Simulation summary

When Ba$_{3}$Sr$_{2}$Pt (Immm, no. 71) is calculated with r²SCAN, the field gradient Vzz (Sr) is -1.24 ×10²¹ V/m², the field gradient's asymmetry (Sr) is 0.03, the quadrupole coupling size (Sr) is 9.17 MHz and the highest NQR line (Sr) is 1.53 MHz.